{"formula": "triclinic InSc3Ga2N6", "sg": "P1, No. 1", "xc": "HSE06", "avg. distance from Sc to its 4 NNs [Å]": 2.093}
{"formula": "rhombohedral SnGe4S2Te3", "sg": "R3m, No. 160", "case": "(11-20)-oriented surface, thickness t = 6.1 Å", "xc": "SOGGA", "IP [eV]": 4.95}